Formula & Case & Method & Remark & ¹⁷⁷Hf Fermi contact hyperfine interaction [MHz] & ¹⁷⁷Hf anisotropic hyperfine parameter b (A∥ = a + 2b) [MHz] \\
\hline
monoclinic HfO2 & (Lu_{Hf}–Nb_{Hf}) defect complex, charge +1, spin 1/2, about C1 symmetry, nucleus: Hf with 7 O at 2.06 to 2.18 Å, 2.16 Å from the atom with the most spin & HSE06 & the isotropic part lacks core polarization & -16.8 & -0.72 \\